Computed values

compound & theory & remark & mass density ρ$_{m}$ [g/cm³] & Young's modulus [GPa] & mean number of nearest neighbours around a cation & average bond length [angstrom] & E$_{form}$ [eV atom⁻¹] \\
\hline
glassy (SiO$_{2}$)$_{0.542}$(B$_{2}$O$_{3}$)$_{0.194}$(P$_{2}$O$_{5}$)$_{0.194}$(BaO)$_{0.069}$ & r2SCAN+rVV10 & a learned potential made the glass & 2.432 & 44.1 & 3.97 & 1.655 & -2.67 \\
glassy (SnO$_{2}$)$_{0.389}$(SiO$_{2}$)$_{0.333}$(In$_{2}$O$_{3}$)$_{0.111}$(MgO)$_{0.167}$ & r2SCAN+rVV10 & a learned potential made the glass & 5.016 & 102 & 5.10 & 1.975 & -2.27 \\
glassy (HfO$_{2}$)$_{0.709}$(Y$_{2}$O$_{3}$)$_{0.109}$(MgO)$_{0.149}$(Al$_{2}$O$_{3}$)$_{0.034}$ & r2SCAN+rVV10 & a learned potential made the glass & 7.753 & 141 & 6.05 & 2.124 & -3.66 \\
glassy (Nb$_{2}$O$_{5}$)$_{0.199}$(Ta$_{2}$O$_{5}$)$_{0.043}$(TeO$_{2}$)$_{0.758}$ & r2SCAN+rVV10 & a learned potential made the glass & 5.343 & 55.9 & 4.66 & 1.963 & -1.86 \\